Computed values

r²SCAN molecular dynamics run on AlSb (aluminum antimonide) in F-43m, recoiling Al atom, PKA bonded to 4 Sb, 144-atom supercell, 0 K, recoil along [0.34 0.92 -1], 49° from the direction to a bonded neighbor, impact parameter 1.1 Å relative to the Al atom 4.2 Å ahead finished: highest kinetic energy reached by any atom except the primary knock-on atom after a recoil of 6.91 eV = 0.4 eV, highest kinetic energy reached by any atom except the primary knock-on atom after a recoil of 7.57 eV = 0.3 eV, highest kinetic energy reached by any atom except the primary knock-on atom after a recoil of 8.29 eV = 0.4 eV